First-principles data

potassium neodymium niobium oxide KNd2NbO6 in C2/m by r2SCAN -> effective electron mass in the b direction 1.1 m0, effective mass of electrons at an angle of 3° to [10−1] 1.6 m0, effective mass of electrons at an angle of 24° to [101] 5.2 m0
Rb2CaCd2Te4 in C2/m by r²SCAN+rVV10 -> effective electron mass in the b direction 0.20 m0, effective mass of electrons at an angle of 21° to [101] 0.39 m0, effective mass of electrons at an angle of 17° to [10−1] 1.3 m0
Mn(H2PO4)2·4H2O in P-1 by r²SCAN+U+rVV10 -> effective mass of electrons at an angle of 13° to [1−1−1] 0.51 m0, conduction-band effective mass normal to that direction 0.50 m0
sodium silver plutonium iodide NaAgPuI6 in P312 by r²SCAN+rVV10 -> electron m* (∥ c) 3.4 m0
Ag10Si4O13 in P-1 by r2SCAN -> effective electron mass at 11° to the ab-plane normal 0.45 m0, effective mass of electrons at an angle of 9° to [1−10] 0.55 m0, effective mass of electrons at an angle of 8° to [110] 0.60 m0
rubidium oxide Rb2O2 in Cmce by r2SCAN -> me* along a 0.66 m0, electron m* (∥ c) 1.5 m0, effective electron mass in the b direction 3.1 m0
indium tin sulfide In4SnS7 in Pc by r²SCAN+rVV10 -> electron effective mass at 10° from the a axis 0.31 m0, effective electron mass in the b direction 0.34 m0, effective electron mass at 10° to the ab-plane normal 0.88 m0
BaNiF6 in R-3m by r²SCAN+U -> in-plane (ab) electron effective mass 2.6 m0, electron m* (∥ c) 14 m0
Na3NiSc2O6 in C2/m by r²SCAN+U -> effective electron mass in the b direction 16 m0, electron effective mass perpendicular to the ab plane 18 m0
Fe7Si2O12 in C2/c by r²SCAN+U -> me* along a 2.4 m0, effective electron mass in the b direction 2.5 m0
OsCl2F3 in P-1 by r²SCAN+rVV10 -> effective electron mass along a direction 5° from [010] 35 m0
cesium cerium uranium sulfide Cs2Ce2US6 in C2/m by r²SCAN+rVV10 -> me* along a 11 m0, effective electron mass in the b direction 19 m0
C3H4N3ORbS3 in P-1 by r²SCAN+rVV10 -> [10−1]-direction electron mass 0.88 m0, electron effective mass at 24° from the a axis 6.3 m0
C8H6Br2O in P212121 by r²SCAN+rVV10 -> effective electron mass in the b direction 3.2 m0, me* along a 13 m0, electron m* (∥ c) 33 m0
C6H5ClIN in P212121 by r²SCAN+rVV10 -> electron m* (∥ c) 1.8 m0, me* along a 6.9 m0, effective electron mass in the b direction 41 m0
Ba2CrO4 in P21/c by r²SCAN+U -> effective electron mass in the b direction 1.3 m0, effective electron mass at 29° to the ab-plane normal 1.4 m0, electron effective mass at 29° from the a axis 2.0 m0